r²SCAN run on (110) MnSn4Te5 surface (I4), slab thickness = 20.7 Å (remark: not the ground state) finished: E_vac − E_VBM = 4.3 eV
r²SCAN run on MgNiGa (P-62m) finished: DOS near EF (about ±0.4 eV) = 0.471 states/eV per atom
PBEsol run on (0001) Au3Cu3Ga surface (P6_3/m), slab thickness = 11.2 Å finished: DOS near EF (about ±0.2 eV) = 0.324 states/eV per atom
r2SCAN+SOC run on Ba2CuO3 (Immm), substitutional Pt on the Cu site, 1/5 substitution (remark: doubtful: it includes the strain energy of another functional's geometry) finished: energy of substitution = -0.3 eV
r2SCAN+rVV10 run on (100) Ca3HfZr2N6 surface (C2/m), slab thickness = 7.0 Å finished: E_vac − E_VBM = 3.4 eV
r²SCAN run on Ca2MgAu (P4/mmm), neutral Mg vacancy, 32-atom supercell, elemental reference states finished: defect formation enthalpy ΔHf = 0.6 eV
HSE06 run on Ag2PbSnCl6 (R3), substitutional F on the Cl site (site 1 of 2), 1/24 substitution finished: calculated largest spacing between adjacent energy levels near the Fermi level = 3.808 eV, calculated occupied-unoccupied gap = 3.808 eV
SCAN+rVV10 run on RuAl2 (I4/mmm), substitutional Pt on the Al site, 1/18 substitution (remark: doubtful) finished: energy of substitution = 0.0 eV
r²SCAN run on BaNi2Ga2 (Cmcm), neutral Ba vacancy, 30 atoms per supercell finished: DOS near EF (about ±0.4 eV) = 0.593 states/eV per atom
r²SCAN run on Mg2Pd4Sn3, slab model of the (001) surface, ~9 Å slab cut parallel to {0001} of the hexagonal parent structure, with Ga occupying the outermost Sn sites finished: DOS near EF (about ±0.2 eV) = 0.435 states/eV per atom
HISS run on TiP2O6F2 (P-3m1) finished: calculated minimum vertical band gap = 4.973 eV, hole effective mass (harmonic mean over directions) = 1.762 m_0
r²SCAN run on W4Pt4Ag3Au (I4mm) finished: enthalpy of formation = -0.1 eV per atom
LDA run on aluminum monoxycarbide (I-42d) finished: hole effective mass (harmonic mean over directions) = 1.282 m_0
r²SCAN run on AlP3, slab model of the (10-11) surface, ≈10 Å thick, Al → Ge substitution at the outermost Al sites finished: WF = 4.4 eV
mBJ run on In2TeS5 (P1) (remark: doubtful) finished: hole effective mass (harmonic mean over directions) = 3.602 m_0
PBEsol run on Zr2CoZn (P4/mmm) finished: DOS near EF (about ±0.4 eV) = 0.766 states/eV per atom, largest atomic spin magnetic moment = 0.903 μB
MS0 run on CsAgSiAs2 (C2/m), neutral Ag vacancy, 30-atom supercell, elemental reference states (remark: doubtful: it includes the strain energy of another functional's geometry) finished: defect formation enthalpy ΔHf = 0.9 eV
r²SCAN run on CsRb2Ag3P2 (R-3m) finished: volume = 29 Å^3/atom
PBEsol run on Ti5In2Sb (I4/mmm), neutral Sb-on-Ti antisite defect (next to 4 Sb and 8 Ti), 32-atom supercell, elemental reference states finished: defect formation enthalpy ΔHf = 0.6 eV
LDA run on chalcopyrite silver gallium telluride, substitutional Ge on the Ga site, 1/8 substitution finished: energy of substitution = 1.3 eV
PBEsol run on (100) KCdAs surface (P4/nmm), slab thickness = 4.5 Å finished: specific surface energy = 0.4 J/m^2
PET-OMat-S (machine-learned potential) run on TaNb3C2 (Pmn21) finished: enthalpy of formation = -0.5 eV per atom
rMS-RPBEl run on Hf2Zr2NbS10 (P3m1), substitutional Se on the S site (site 4 of 10), 1/30 substitution (remark: doubtful: it includes the strain energy of another functional's geometry) finished: energy of substitution = 0.3 eV
LDA run on Rb2K2ZnP2 (R3m) finished: calculated band-gap energy = 0.6 eV